{"compound": "orthorhombic Cs2CuNbTe4", "space_group": "Fddd", "method": "r2SCAN meta-GGA", "ΔEf [eV atom⁻¹]": -0.9}
{"compound": "zinc-blende CdO", "method": "HSE06 hybrid DFT", "ΔEf [eV atom⁻¹]": -1.0, "experimental value": "CdO (fcc, Fm-3m): formation enthalpy = -258.2 kJ/mol, or -1.338 eV/atom (298 K)"}